DFT results

Q: What does LDA give for wurtzite aluminium antimonide ((0001) in-plane biaxial strain of -2.25%, no out-of-plane cell relaxation)?
A: The calculated electronic band gap is 0.94 eV.
When unstrained AlSb (F-43m) is measured, the band gap is 1.58 eV (indirect).

Q: What does LDA give for monoclinic TaNbAs2 in Pc?
A: The formation enthalpy is -0.69 eV atom⁻¹.

Q: What does HISS give for tetragonal Zr4AgGa in I422 (uniaxial strain ε = -2.4% along [100])?
A: The calculated electronic band gap is 0.00 eV.

Q: What does PET-MAD-S 1.6 (machine-learned potential) give for RbLaIn2I6 in R3?
A: The softest optical mode frequency at q = 0 (negative if unstable) is 21.31 1/cm.

Task: estimate the SevenNet-l3i5 (machine-learned potential) result for monoclinic Na2PbGeSe4 in Cm (under biaxial strain of +2.25% in the (010) plane).
Answer: softest optical mode frequency at q = 0 (negative if unstable) 36.09 1/cm

Task: estimate the r2SCAN+D3(BJ)-ATM result for FrTl2NbSe2S2 in Fmm2.
Answer: CBM effective mass 0.65 mₑ

Task: estimate the HSE06+D3 result for Mg2Al2S3Te2 in P-3m1 (at 4.5 GPa).
Answer: (V − V0)/V0 -9.284 %

Q: What does GGA-PBEsol give for monoclinic Mg2ZrTi3O10 in Cm?
A: The bulk modulus is 164 GPa.

Q: What does GGA-PBEsol give for Sc2Ni2Ga in Immm?
A: The calculated electronic band gap is 0.00 eV.

Q: What does HSE give for monoclinic GaSb2BP4 in Pm?
A: The calculated lowest direct band-gap energy E_dir is 1.498 eV and the hole effective mass (harmonic mean over directions) is 0.568 mₑ.

Q: What does OFR2 give for trigonal ZrNbMo4 in P-3m1?
A: The calculated electronic band gap is 0.00 eV.

Task: estimate the PET-MAD-S 1.6 (machine-learned potential) result for Cu2HfP2 in P-3m1 (at 2 GPa) (remark: without LO-TO splitting).
Answer: highest-frequency Γ mode without LO–TO splitting 374 1/cm

Task: estimate the GGA-PBEsol result for rhombohedral SrNiGe2 in R-3m.
Answer: phonon-induced electrical resistivity parallel to the basal plane at 300 K 14.08 μΩ-cm, c-axis ρe-ph at 300 K 27.57 μΩ-cm, EPC constant λ 0.304 and mean free path of electrons at 300 K 10.20 nm

Task: estimate the r²SCAN result for orthorhombic Hg5S4Se in Imm2.
Answer: volume per atom 26.7 Å3/atom

Task: estimate the GGA-PBEsol result for LaYO2Se in I4mm.
Answer: εs 27.1

Task: estimate the PET-OMat-S+D3(BJ) (machine-learned potential) result for rhombohedral Li3BaSr2P3 in R32.
Answer: volume per atom 22.5 Å3/atom